First-principles data

DFT-PBEsol gives FeRu in C2/m, monoclinic (remark: doubtful) a ΔH_mix from the P63/mmc end members Ru and Fe of 65.07 meV/atom.